First-principles data

When an As vacancy near where Al$_{2}$O$_{3}$ meets the cation-terminated (001) face of In$_{0.5}$Ga$_{0.5}$As (7.9 Å into In$_{0.5}$Ga$_{0.5}$As from interface 1 (cation-terminated top (001) face of In$_{0.5}$Ga$_{0.5}$As, in contact with Al$_{2}$O$_{3}$)) is calculated with DFT-r2SCAN (remark: one site in one model; shallow levels aren't counted), the equilibrium defect charge state across the full band gap of In$_{0.5}$Ga$_{0.5}$As is 1 e.